Computed values

According to HSE06, a hafnium-site vacancy in monoclinic hafnium oxide (charge -1, spin 1/2, about C1 symmetry, nucleus: Hf with 7 O at 2.02 to 2.26 Å, 3.1 Å from the atom with the most spin) (remark: the state is in doubt; the isotropic part lacks core polarization) has a ¹⁷⁷Hf HFC principal value Aii (lowest in magnitude) of -4.15 MHz, an intermediate-magnitude principal value of the ¹⁷⁷Hf hyperfine tensor of -5.36 MHz and a hafnium-177 hyperfine interaction tensor eigenvalue farthest from zero of -6.16 MHz. According to r2SCAN, an O atom (bonded to 1 In and 3 Zn; 3.83 Å from the defect) at an O vacancy (charge 0; the missing O was bonded to 2 In and 1 Ga; nearest metals In at 2.0 Å, In at 2.4 Å, Ga at 2.6 Å, Zn at 3.1 Å and In at 3.8 Å) in amorphous In-Ga-Zn oxide (In:Ga:Zn = 1:1:2) (remark: not checked against measurements; a learned potential made the glass; with the core hole its sign may differ) has a ΔEB(O 1s, initial state) with respect to the pristine-film O average of 0.06 eV and an O 1s binding energy shift in the initial-state approximation, relative to the same atom without the defect of -0.29 eV. At the DD-PBE0 on HSE06 geometries level, a substitutional carbon impurity at the oxygen site in wurtzite zinc oxide (charge +1, spin 3/2, about C3v symmetry, nucleus: Zn with 4 O at 1.96 to 1.98 Å, 3.8 Å from the atom with the most spin, mean of 3 alike) (remark: this charge is never the stable one) shows a ⁶⁷Zn quadrupolar coupling constant CQ of -2.69 MHz and a net spin within the atom's Voronoi cell of -0.001 electrons. According to transition-state theory on optB88-vdW//r²SCAN+rVV10, the reaction Ru(tmm)(CO)3 → Ru(tmm)(CO)2* + CO (Ru(tmm)(CO)3 = tricarbonyl(trimethylenemethane)ruthenium) at a full inhibitor layer of aniline (bound by aniline + OH* → C6H6N* + H2O; 4.2 per nm²), less one molecule per cell, on Cu2O(100) with bridging OH at an areal density of 5.6/nm², standing in for copper's native oxide (1.43 nm² supercell, gas pressure 10 Pa) (remark: not checked against measurements; from a constrained structure, not a true saddle; with estimated vibrations) has a log10 of the net rate per site in s⁻¹ at 150 °C, ignoring competing reactions of -15.0, a log10 of the net rate per site in s⁻¹ at 250 °C, ignoring competing reactions of -12.4 and a log10 of the net rate per site in s⁻¹ at 350 °C, ignoring competing reactions of -10.6. At the r²SCAN with semicore states level, an O atom (bonded to 2 Ga and 1 Zn at 1.83 to 1.96 Å) in amorphous In-Ga-Zn oxide (In:Ga:Zn = 1:3:6) (defect-free, quenched sample 1) (remark: such values missed their lab check; a learned potential made the glass) shows a ¹⁷O C_Q of 6.15 MHz. At the transition-state theory on HSE06-D3(BJ)//r²SCAN+rVV10 with a ωB97M-V cluster correction level, the etch step (*Si)SiF3 + HF(g) → *SiH + SiF4(g) (HF breaking the last Si-Si back bond; once the site has reacted with 2 HF) on H-Si(110) surface with each top Si atom singly terminated (1.25 nm² surface cell) (remark: r2SCAN+rVV10 missed its lab check on barriers) shows a log₁₀[r(1 Torr, 25 °C)/s⁻¹] for reaction from the gas phase (r per free site) of -23.3, a log₁₀[r(1 Torr, 250 °C)/s⁻¹] for reaction from the gas phase (r per free site) of -12.3, a log₁₀[r(1 Torr, 600 °C)/s⁻¹] for reaction from the gas phase (r per free site) of -6.3 and a log10 k (k in s⁻¹, reaction from the adsorbed state, 25 °C) of -16.9. At the r²SCAN+rVV10//rev-vdW-DF2 level, the reaction Rh(cyclo[CCHCHCHCH])(CO)2* → Rh(CO)2* + cyclo[CCHCHCHCH]* on Rh(111) (remark: this method puts whole depositions too far uphill; a ligand is bound by another atom than usual; the slab's lower magnetic state isn't used) shows a reaction energy relative to isolated adsorbed species, without coadsorbate interactions of 0.74 eV. At the r²SCAN molecular dynamics level, one impact of a neutral 4 eV Xe atom on adsorbate-free Pt(111) (incidence angle 45° from the surface normal, impact parameters 0.44 and 1.89 Å to two top-layer Pt atoms, slab at 0 K, depth measured from the topmost host atom, positive inward) (remark: one trajectory, not a mean) shows an E_kin of the projectile at 1.3 fs of 4.07 eV, an E_kin of the projectile at 27.2 fs of 4.10 eV, an E_kin of the projectile at 53.6 fs of 4.12 eV, an E_kin of the projectile at 80.1 fs of 4.01 eV, an E_kin of the projectile at 107.5 fs of 3.40 eV and an E_kin of the projectile at 137.4 fs of 2.46 eV.